Within optB88-vdW, SnTiSi$_2$O$_7$ [C2, No. 5] is found to have a formation energy of -2.72 eV atom⁻¹.

Within HSE06, TaV2SiC4 [P3m1] is found to have a calculated electronic band gap of 0.00 eV.